Simulation summary

Calculations on tetragonal Hf$_{3}$IrMn$_{2}$ (P4/mmm) with r²SCAN yield an electronic density of states near the Fermi level (within about 0.2 eV) of 0.609 states/eV per atom, a spin polarization near the Fermi level of -64.70 % and a largest on-site spin moment of 0.533 Bohr magnetons.

With r²SCAN, we obtain for a neutral Ni vacancy (site 2 of 2) in CoNi3Si8 (Cmmm) (24-atom cell) an electronic density of states near the Fermi level (within about 0.4 eV) of 0.215 states/eV per atom.

Calculations on a (110)-oriented monoclinic BaGaLiP$_{2}$ surface (C2/m) (7.6 Å film) with HSE yield a surface energy γ of 0.89 J/m^2.

With GGA-PBEsol, we obtain for the Sn$_\text{Ag}^{0}$ defect (next to 2 Ag, 8 Pd and 2 Sn) in monoclinic Ag$_{5}$Pd$_{6}$Sn (P2/m) (24-atom cell, from the pure elements) a defect formation enthalpy ΔH$_{f}$ of -1.26 eV.

Experimentally, undoped CaO (Fm-3m) has a band gap of 7.03 eV. With TASK, we obtain for the In$_\text{Ca}$ defect in CaO (1 in 27) a theoretical largest gap near E$_{F}$ of 3.172 eV and a theoretical energy gap between occupied and unoccupied states of 0.991 eV.

Calculations on a (110)-oriented tetragonal NbRu$_{4}$Ti$_{3}$ surface (P4/mmm) (8.7 Å film) with PET-MAD-S 1.6 (machine-learned potential) yield a surface energy γ of 2.60 J/m^2.

With r²SCAN, we obtain for orthorhombic BaFe$_{2}$P$_{4}$Rh$_{2}$Sr (C222) a bulk modulus K of 99 GPa.

With r²SCAN, we obtain for Sr2ZnSb2 (Cmc21) a lattice parameter along the a axis of 4.654 Å, a b-axis length of 17.52 Å and a c-axis lattice parameter of 7.941 Å.

With HSE, we obtain for monoclinic Hf$_{3}$S$_{12}$Sn$_{4}$Zr (Pm) (remark: doubtful: it includes the strain energy of another functional's geometry) a ΔE$_{mix}$ vs. Pnma SnZrS$_{3}$ and Pnma SnHfS$_{3}$ of 0.150 meV per atom.

With PET-OMat-S (machine-learned potential), we obtain for monoclinic ordered CoSi$_{0.75}$Ge$_{0.25}$ (Cm) a shear modulus (VRH average) of 95.29 GPa, a polycrystalline Young's modulus (Hill) of 241.2 GPa, a highest zone-center phonon frequency of the computed cell of 454.6 cm⁻¹, a ΔE$_{mix}$ vs. C2/m CoGe and C2/m CoSi of 4.888 meV per atom, a ν (Hill average) of 0.266 and a polycrystalline longitudinal sound velocity of 6.719 km s⁻¹.

With GGA-PBEsol, we obtain for the Zr$_\text{Ti}$ defect in L12 Al$_{3}$Ti (1 in 8) a substitution energy of -0.30 eV.

Calculations on monoclinic Mg$_{3}$S$_{2}$Se (Cc) with HISS yield a theoretical band gap E$_{g}$ of 4.58 eV.

Calculations on a (100)-oriented orthorhombic Ga$_{3}$NPSb surface (Imm2) (3.7 Å film) with r²SCAN yield an electron work function of 4.35 eV.

With r²SCAN, we obtain for tetragonal Co$_{4}$GaIn$_{2}$Ru (I4mm) (remark: doubtful: it includes the strain energy of another functional's geometry) an enthalpy of formation of 0.11 eV atom⁻¹.

Calculations on V substituting for Sn in Ruddlesden-Popper Ba2SnO4 (I4/mmm) (1 in 5) with SOGGA yield a total magnetic moment per cell of 0.999 Bohr magnetons and a largest on-site spin moment of 0.926 Bohr magnetons.

With GAM, we obtain for the V$_\text{Ti}^{0}$ defect in triclinic LaO$_{5}$TiY (P1) (32-atom cell) (remark: doubtful: the moment doesn't fit the electron count, so bands are partly filled on this k-mesh) a theoretical largest gap near E$_{F}$ of 1.332 eV and a theoretical energy gap between occupied and unoccupied states of 0.000 eV.

With DFT-LDA, we obtain for orthorhombic Al$_{5}$CrV$_{3}$ (Imm2) an electronic density of states near the Fermi level (within about 0.4 eV) of 0.887 states/eV per atom, a spin polarization near the Fermi level of 1.86 % and a largest on-site spin moment of 0.192 Bohr magnetons.

With HSE, we obtain for a (100)-oriented tetragonal AlGeSc surface (P4/nmm) (3.9 Å film) a theoretical band gap E$_{g}$ of 0.00 eV.

Calculations on a neutral In vacancy in AgInGeSe4 (I-4) (35-atom cell) with GW (G0W0 from r2SCAN) yield a theoretical energy gap between occupied and unoccupied states of 1.038 eV.

Calculations on Zr4RhGa (I422) with OFR2 yield an electronic density of states near the Fermi level (within about 0.2 eV) of 0.868 states/eV per atom.

With MS0, we obtain for trigonal PdPt$_{2}$Se$_{6}$ (P-31m) a theoretical band gap E$_{g}$ of 0.00 eV.

Calculations on a (100)-oriented tetragonal Nb$_{2}$PdSi$_{2}$ surface (P4/mbm) (12.8 Å film) with vdW-DF2 yield a theoretical band gap E$_{g}$ of 0.00 eV.

With SevenNet-0 (machine-learned potential), we obtain for the (0001) surface of Sc3Zr (P63/mmc) (5.1 Å film) a surface energy γ of 1.03 J/m^2.

Calculations on the (100) surface of Zr2Rh2Au (P4/mbm) (7.3 Å film) with GGA-PBEsol (remark: doubtful: the cells may differ in a second way, such as a distortion that only some of them made, so their differences needn't come from the stated change) yield an electronic density of states near the Fermi level (within about 0.2 eV) of 0.787 states/eV per atom.

With HSE, we obtain for a (010)-oriented monoclinic BrCsF$_{2}$Sn surface (Cm) (10.7 Å film) an IP of 6.12 eV.

Calculations on a neutral Ga vacancy in Sc4Rh2PtGa (R-3m) (32-atom cell) with DFT-LDA yield an electronic density of states near the Fermi level (within about 0.4 eV) of 0.596 states/eV per atom.

Calculations on As1 Cd2 Cs1 Rb1 Sb1 (#44) with r²SCAN yield an enthalpy of formation of -0.52 eV atom⁻¹.

With r²SCAN, we obtain for the V$_\text{In}^{0}$ defect (site 3 of 5) in trigonal GaIn$_{5}$P$_{6}$ (P3m1) (36-atom cell, from the pure elements) a defect formation enthalpy ΔH$_{f}$ of 4.57 eV.

Calculations on a neutral Ge vacancy in TiNi6Ge (P4/mmm) (32-atom cell, from the pure elements) with optB88-vdW (remark: doubtful: it includes the strain energy of another functional's geometry) yield a defect formation enthalpy ΔH$_{f}$ of 2.15 eV.

Calculations on the Ge$_\text{Ti}$ defect in 1T-Te$_{2}$Ti (P-3m1) (1 in 9) with optB88-vdW yield an electronic density of states near the Fermi level (within about 0.4 eV) of 0.513 states/eV per atom.

With TM, we obtain for a (100)-oriented tetragonal HfMgPt$_{2}$Sr surface (I-4m2) (4.3 Å film) (remark: doubtful: it includes the strain energy of another functional's geometry) a surface energy γ of 1.32 J/m^2.

With GGA-PBEsol, we obtain for a (001)-oriented monoclinic C$_{2}$FeY$_{2}$ surface (C2/m) (11.3 Å film) a net magnetization of 0.24 μ_B/atom.